DFT results

## Cs2CuMoS4 [Fddd]
r2SCAN+rVV10 shifted to the HSE06 gap results
refractive index n along [100] at λ = 589 nm: 2.88
refractive index nb at 589 nm: 2.09
refractive index n in the crystallographic c direction at λ = 589 nm: 1.86

## AcTiO3Cl [C2/m]
r2SCAN shifted to the HSE06 gap results
direct optical absorption onset E_onset at 1 μm⁻¹: 5.05 eV
calculated absorption onset relative to the band gap: 0.14 eV
direct optical absorption onset E_onset at 10 μm⁻¹: 5.07 eV
direct-transition absorption coefficient α(589 nm): 0.00 per μm
ideal solar conversion efficiency of a 0.5 micron thick PV cell without phonon-assisted absorption: 0.0 %

## Cs5ClF4 [C2/m]
DFT-HSE06 results
calculated energy band gap: 6.68 eV

## LaYRh [P2_1/c]
DFT-r2SCAN results
rhodium electric field gradient (Vzz): -6.38 ×10²¹ V/m²
EFG asymmetry parameter η at the Rh site: 0.45